DFT results

At the HSE06 (partly with r2SCAN force constants) + T-matrix level, a tin atom occupying an indium lattice site in bixbyite In$_2$O$_3$ [Ia$\bar{3}$] (S6-symmetric In site, charge +1) (remark: not checked against measurements; the defect's scattering is probably a little low; a charged defect's resonance can depend on the cell's size) shows a lowest resonant phonon-scattering frequency (sharp or broad, from the scattering phase shifts) of 3.7 THz.

At the r2SCAN + T-matrix level, a fluorine atom occupying a nitrogen lattice site in wurtzite GaN (charge +2) (remark: not checked against measurements; the defect's scattering is probably a little low; a charged defect's resonance can depend on the cell's size) shows a lowest resonant phonon-scattering frequency (sharp or broad, from the scattering phase shifts) of 3.3 THz.

According to PBEsol (partly with r2SCAN force constants) + T-matrix, a cobalt atom occupying a gallium lattice site in rhombohedral GaInZnO$_4$ [R3m] (ordered model, neutral, 2 unpaired electrons) (remark: not checked against measurements; leaves out scattering by the defect's spin or reorientation; the real, disordered material conducts heat much less well) has a lowest resonant phonon-scattering frequency (sharp or broad, from the scattering phase shifts) of 2.5 THz.

According to r2SCAN + T-matrix, an interstitial oxygen atom in zinc-blende BAs (neutral) (remark: not checked against measurements; rough, as an atom is too loosely held to be harmonic) has a lowest resonant phonon-scattering frequency (sharp or broad, from the scattering phase shifts) of 1.5 THz.

According to PBEsol (partly with r2SCAN force constants) + T-matrix, I on Ge's site in diamond-cubic Ge [Fd-3m] (charge +1) (remark: not checked against measurements; rough, as its electronic state depends on the k-points; the host's gap nearly or wholly closes in this functional; the force constants are rough) has a lowest resonant phonon-scattering frequency (sharp or broad, from the scattering phase shifts) of 1.3 THz.

According to PBEsol (partly with r2SCAN force constants) + T-matrix, nitrogen vacancies in β-Si$_3$N$_4$ (2c (on the threefold axis) N site, charge +1) (remark: not checked against measurements; the defect's scattering is probably a little low; a charged defect's resonance can depend on the cell's size; this method makes the pure crystal's conductivity far too high; a lower structure may have been missed; this charge state may not be the stable one) has a lowest resonant phonon-scattering frequency (sharp or broad, from the scattering phase shifts) of 4.3 THz.

At the r2SCAN + T-matrix level, a tin atom occupying a silicon lattice site in 4H-SiC (4H polytype, hexagonal (h) Si site, neutral) (remark: not checked against measurements) shows a lowest resonant phonon-scattering frequency (sharp or broad, from the scattering phase shifts) of 4.8 THz.

At the r2SCAN + T-matrix level, a chlorine atom occupying an oxygen lattice site in corundum-type Ga$_2$O$_3$ (charge +1) (remark: not checked against measurements; the defect's scattering is probably a little low; a charged defect's resonance can depend on the cell's size) shows a lowest resonant phonon-scattering frequency (sharp or broad, from the scattering phase shifts) of 3.4 THz.

According to r2SCAN + T-matrix, substitutional rhenium in Si-I (charge -1) (remark: not checked against measurements) has a lowest resonant phonon-scattering frequency (sharp or broad, from the scattering phase shifts) of 2.5 THz.

According to PBEsol (partly with r2SCAN force constants) + T-matrix, a nitrogen atom occupying an arsenic lattice site in cubic InAs [F$\bar{4}$3m] (neutral) (remark: not checked against measurements; the host's gap nearly or wholly closes in this functional) has a lowest resonant phonon-scattering frequency (sharp or broad, from the scattering phase shifts) of 2.2 THz.

According to PBEsol (partly with r2SCAN force constants) + T-matrix, S on O's site in rutile GeO2 [P42/mnm] (neutral) (remark: not checked against measurements) has a lowest resonant phonon-scattering frequency (sharp or broad, from the scattering phase shifts) of 3.9 THz.

At the PBEsol (partly with r2SCAN force constants) + T-matrix level, interstitial F in alpha-Al2O3 [R-3c] (charge +1) (remark: not checked against measurements; the defect's scattering is probably a little low; a charged defect's resonance can depend on the cell's size) shows a lowest resonant phonon-scattering frequency (sharp or broad, from the scattering phase shifts) of 4.0 THz.

According to r2SCAN + T-matrix, a scandium atom occupying a magnesium lattice site in periclase (MgO) (charge +1) (remark: not checked against measurements; the defect's scattering is probably a little low; a charged defect's resonance can depend on the cell's size) has a lowest resonant phonon-scattering frequency (sharp or broad, from the scattering phase shifts) of 11 THz.

At the r2SCAN + T-matrix level, a cobalt atom occupying a boron lattice site in c-BN (neutral, 2 unpaired electrons) (remark: not checked against measurements; leaves out scattering by the defect's spin or reorientation; rough, as its electronic state depends on the k-points; the force constants are rough) shows a lowest resonant phonon-scattering frequency (sharp or broad, from the scattering phase shifts) of 5.6 THz.

At the HSE06 (partly with r2SCAN force constants) + T-matrix level, substitutional chromium in cubic diamond (C) (charge -1, 1 unpaired electron) (remark: not checked against measurements; leaves out scattering by the defect's spin or reorientation; rough, as its electronic state depends on the k-points) shows a lowest resonant phonon-scattering frequency (sharp or broad, from the scattering phase shifts) of 7.4 THz.

According to PBEsol (partly with r2SCAN force constants) + T-matrix, a phosphorus atom occupying a beryllium lattice site in wurtzite BeO [P6$_3$mc] (charge +3) (remark: not checked against measurements; the defect's scattering is probably a little low; a charged defect's resonance can depend on the cell's size; from a small supercell, whose images affect the defect strongly; the force constants are rough) has a lowest resonant phonon-scattering frequency (sharp or broad, from the scattering phase shifts) of 8.0 THz.

According to PBEsol (partly with r2SCAN force constants) + T-matrix, an interstitial boron atom in zinc-blende GeSi [F$\bar{4}$3m] (ordered model, charge +1) (remark: not checked against measurements; from a small supercell, whose images affect the defect strongly; the real, disordered material conducts heat much less well) has a lowest resonant phonon-scattering frequency (sharp or broad, from the scattering phase shifts) of 4.4 THz.

According to r2SCAN + T-matrix, a hafnium atom occupying a tin lattice site in rutile SnO$_2$ [P4$_2$/mnm] (neutral) (remark: not checked against measurements) has a lowest resonant phonon-scattering frequency (sharp or broad, from the scattering phase shifts) of 2.7 THz.

At the PBEsol (partly with r2SCAN force constants) + T-matrix level, a cadmium atom occupying a gallium lattice site in cubic GaAs (charge -1) (remark: not checked against measurements; the defect's scattering is probably a little low; a charged defect's resonance can depend on the cell's size) shows a lowest resonant phonon-scattering frequency (sharp or broad, from the scattering phase shifts) of 1.6 THz.

According to r2SCAN + T-matrix, a silicon atom occupying a nitrogen lattice site in wurtzite AlN [P6$_3$mc] (charge -1) (remark: not checked against measurements; the defect's scattering is probably a little low; a charged defect's resonance can depend on the cell's size; the change in the bonds probably reaches beyond the atoms calculated) has a lowest resonant phonon-scattering frequency (sharp or broad, from the scattering phase shifts) of 5.0 THz.

According to HSE06 (partly with r2SCAN force constants) + T-matrix, a carbon atom occupying an indium lattice site in wurtzite InN (charge +1, C relaxed off the site) (remark: not checked against measurements; the defect's scattering is probably a little low; a charged defect's resonance can depend on the cell's size; from a small supercell, whose images affect the defect strongly; rough, as an atom is too loosely held to be harmonic) has a lowest resonant phonon-scattering frequency (sharp or broad, from the scattering phase shifts) of 0.94 THz.

At the HSE06 (partly with r2SCAN force constants) + T-matrix level, a boron atom occupying a phosphorus lattice site in zinc-blende InP [F$\bar{4}$3m] (charge -2) (remark: not checked against measurements; the defect's scattering is probably a little low; a charged defect's resonance can depend on the cell's size) shows a lowest resonant phonon-scattering frequency (sharp or broad, from the scattering phase shifts) of 3.0 THz.

According to PBEsol (partly with r2SCAN force constants) + T-matrix, Si on Ga's site in zinc-blende GaSb [F-43m] (charge +1) (remark: not checked against measurements; the defect's scattering is probably a little low; a charged defect's resonance can depend on the cell's size; the host's gap nearly or wholly closes in this functional) has a lowest resonant phonon-scattering frequency (sharp or broad, from the scattering phase shifts) of 2.4 THz.

At the HSE06 (partly with r2SCAN force constants) + T-matrix level, an oxygen atom occupying a phosphorus lattice site in zinc-blende GaP [F$\bar{4}$3m] (charge +1) (remark: not checked against measurements; the defect's scattering is probably a little low; a charged defect's resonance can depend on the cell's size) shows a lowest resonant phonon-scattering frequency (sharp or broad, from the scattering phase shifts) of 2.1 THz.

At the PBEsol (partly with r2SCAN force constants) + T-matrix level, phosphorus vacancies in zinc-blende BP (charge +1) (remark: not checked against measurements; from a small supercell, whose images affect the defect strongly; a lower structure may have been missed; this charge state may not be the stable one) shows a lowest resonant phonon-scattering frequency (sharp or broad, from the scattering phase shifts) of 8.8 THz.

At the r2SCAN + T-matrix level, an interstitial silicon atom in zinc-blende AlAs (charge +2) (remark: not checked against measurements; the defect's scattering is probably a little low; a charged defect's resonance can depend on the cell's size) shows a lowest resonant phonon-scattering frequency (sharp or broad, from the scattering phase shifts) of 1.6 THz.

At the PBEsol (partly with r2SCAN force constants) + T-matrix level, N on Sb's site in AlSb [F-43m] (neutral) (remark: not checked against measurements) shows a lowest resonant phonon-scattering frequency (sharp or broad, from the scattering phase shifts) of 2.8 THz.

At the PBEsol (partly with r2SCAN force constants) + T-matrix level, a cobalt atom occupying a hafnium lattice site in monoclinic HfO$_2$ [P2$_1$/c] (charge -2, 3 unpaired electrons) (remark: not checked against measurements; the defect's scattering is probably a little low; a charged defect's resonance can depend on the cell's size; leaves out scattering by the defect's spin or reorientation; the host's anharmonic force constants fit less well than usual) shows a lowest resonant phonon-scattering frequency (sharp or broad, from the scattering phase shifts) of 4.2 THz.